DFT results

C4H7I2NTe2 (Cc) by DD-r²SCANH+SOC → computed VBM–CBM gap 2.97 eV